According to AM05, Au8S in Immm, No. 71 has a density of states N(E) averaged over approximately EF ± 0.2 eV of 0.335 states/eV per atom.